Computed values

DFT-PBEsol run on Ba2TiNbO6 (P4/mmm), +2% uniaxial strain along [100] (remark: doubtful: it includes the strain energy of another functional's geometry) finished: energy relative to the unstrained structure = 10.24 meV per atom
MACE-MPA-0 (machine-learned potential) run on fluorite CdF2, under biaxial strain of -3.6% in the (001) plane, other dimensions fixed finished: energy relative to the unstrained structure = 24.43 meV per atom, ⟨σ∥⟩ (tension positive) = -8.581 GPa
MACE-MPA-0 (machine-learned potential) run on Co2Ir2NiCu3 (P1), +0.8% biaxial strain in the (001) plane finished: energy relative to the unstrained structure = 1.859 meV per atom, ⟨σ∥⟩ (tension positive) = 2.944 GPa
DFT-PBE run on HfGeO4 (Cmmm), -0.75% uniaxial strain along [010] finished: energy relative to the unstrained structure = 1.040 meV per atom, σ_uniaxial (tensile > 0) = -3.539 GPa
EAM (force field) run on Co3Au (Pm-3m, No. 221), +3% axial strain in the [111] direction finished: energy relative to the unstrained structure = 7.228 meV per atom, σ_uniaxial (tensile > 0) = 6.148 GPa
MACE-MPA-0 (machine-learned potential) run on CdMn2ZnTe4 (Cm), +1% biaxial strain in the (001) plane finished: energy relative to the unstrained structure = 0.983 meV per atom, ⟨σ∥⟩ (tension positive) = 0.478 GPa
DFT-PBEsol run on CoNi3Si2 (P21/m, No. 11), under biaxial strain of +3.6% in the (001) plane, other dimensions fixed (remark: doubtful) finished: energy relative to the unstrained structure = 37.36 meV per atom
DFT-PBE run on antifluorite Li2Se, biaxially strained by +1.5% in the (110) plane finished: energy relative to the unstrained structure = 1.722 meV per atom, ⟨σ∥⟩ (tension positive) = 1.105 GPa
PBE+D3(BJ) run on ordered Bi2Te1.5S0.5Se (Pm, No. 6), -3% axial strain in the [001] direction finished: energy relative to the unstrained structure = 2.845 meV per atom, σ_uniaxial (tensile > 0) = -0.994 GPa
PBE+rVV10L run on WSeTe (P3m1, No. 156), biaxially strained by -1.2% in the (0001) plane finished: energy relative to the unstrained structure = 4.173 meV per atom, ⟨σ∥⟩ (tension positive) = -2.388 GPa
DFT-PBEsol run on Ca2AgSn (Amm2, No. 38), -2.4% uniaxial deformation along [001], cell otherwise fixed (remark: doubtful) finished: energy relative to the unstrained structure = 4.525 meV per atom
DFT (LDA) run on TiGeC2 (P63mc, No. 186), biaxially strained by +1.6% in the (0001) plane finished: energy relative to the unstrained structure = 7.021 meV per atom, ⟨σ∥⟩ (tension positive) = 5.876 GPa
DFT-PBEsol run on Sr2ScTaO6 (C2/c), +1.5% biaxial strain in the (001) plane, other dimensions held finished: energy relative to the unstrained structure = 6.714 meV per atom, ⟨σ∥⟩ (tension positive) = 5.434 GPa
PET-OMat-S+D3(BJ) (machine-learned potential) run on Ca3MnO4 (C2/m, No. 12), biaxially strained by +1% in the (010) plane finished: energy relative to the unstrained structure = 1.820 meV per atom, ⟨σ∥⟩ (tension positive) = 2.207 GPa
DFT-PBE run on Ba2PbSnO6 (P4/mmm), -3% biaxial strain in the (001) plane finished: energy relative to the unstrained structure = 24.27 meV per atom, ⟨σ∥⟩ (tension positive) = -8.671 GPa
optB88-vdW run on ZB GaAs, under biaxial strain of +3% in the (001) plane, other dimensions fixed finished: energy relative to the unstrained structure = 16.46 meV per atom, ⟨σ∥⟩ (tension positive) = 3.622 GPa
PBE+SOC run on PtSe2, sheet, -1.5% biaxial strain in its plane finished: energy relative to the unstrained structure = 5.937 meV per atom, avg. in-plane σ2D (tension > 0) = -1.486 N/m
MACE-MPA-0 (machine-learned potential) run on cinnabar-type CdTe (P3121, No. 152), biaxially strained by -1.5% in the (0001) plane finished: energy relative to the unstrained structure = 2.408 meV per atom, ⟨σ∥⟩ (tension positive) = -0.814 GPa
r²SCAN+D3(BJ) run on H (Cmmm, No. 65), strained +2.25% in shear between [010] and [100] finished: energy relative to the unstrained structure = 0.034 meV per atom, stress in shear = 0.030 GPa
DFT-r2SCAN run on delta3-MoN, -1% axial strain in the [0001] direction finished: energy relative to the unstrained structure = 2.086 meV per atom, σ_uniaxial (tensile > 0) = -6.114 GPa
DFT-PBE run on 2H-CuAlO2, under biaxial strain of -3.6% in the (0001) plane, other dimensions fixed finished: energy relative to the unstrained structure = 32.33 meV per atom, ⟨σ∥⟩ (tension positive) = -15.23 GPa
EAM (force field) run on L10 NiCu (P4/mmm, No. 123), under biaxial strain of +4.5% in the (100) plane, other dimensions fixed finished: energy relative to the unstrained structure = 48.22 meV per atom, ⟨σ∥⟩ (tension positive) = 13.56 GPa
PET-OMat-S (machine-learned potential) run on Zn3P2O8 (C2/c), +2.4% uniaxial strain along [010], other dimensions held finished: energy relative to the unstrained structure = 2.349 meV per atom, σ_uniaxial (tensile > 0) = 2.378 GPa
PET-OMAD-S+D3(BJ) (machine-learned potential) run on ordered Hg0.5Zn0.5S (P3m1, No. 156), biaxially strained by +1.6% in the (0001) plane finished: energy relative to the unstrained structure = 3.534 meV per atom, ⟨σ∥⟩ (tension positive) = 1.636 GPa
PBE+D3(BJ) run on HfSSe (P2/m, No. 10), -0.5% axial strain in the [001] direction finished: energy relative to the unstrained structure = 0.248 meV per atom, σ_uniaxial (tensile > 0) = -0.627 GPa
MACE-MPA-0 (machine-learned potential) run on HfWC2 (R-3m), +2% uniaxial strain along [1-100], other dimensions held finished: energy relative to the unstrained structure = 7.719 meV per atom, σ_uniaxial (tensile > 0) = 10.80 GPa
GFN1-xTB (tight binding) run on TiMo3S6Se2, 2D sheet, biaxially strained in plane by +2% finished: energy relative to the unstrained structure = 6.308 meV per atom, avg. in-plane σ2D (tension > 0) = 1.537 N/m
bond-order (force field) run on ordered CdTe0.5Se0.5 (Cm, No. 8), -1.5% axial strain in the [010] direction finished: energy relative to the unstrained structure = 0.853 meV per atom, σ_uniaxial (tensile > 0) = -0.645 GPa
SevenNet-l3i5 (machine-learned potential) run on IrPtSi2 (Pmn21, No. 31), strained +1.5% in shear between [010] and [100] finished: energy relative to the unstrained structure = -0.031 meV per atom, stress in shear = 0.039 GPa
PET-OMat-S (machine-learned potential) run on InGa2Al3P6 (Pm, No. 6), biaxially strained by +1% in the (010) plane finished: energy relative to the unstrained structure = 2.137 meV per atom, ⟨σ∥⟩ (tension positive) = 1.573 GPa
DFT-PBE run on WS2, 2D sheet, +4.5% uniaxial strain along the shortest lattice vector, other dimensions fixed finished: energy relative to the unstrained structure = 23.40 meV per atom, σ2D (uniaxial, tensile positive) = 5.479 N/m
Stillinger-Weber (force field) run on Cd6S3Se2Te (P3m1, No. 156), biaxially strained by +0.75% in the (0001) plane finished: energy relative to the unstrained structure = 1.087 meV per atom, ⟨σ∥⟩ (tension positive) = 0.836 GPa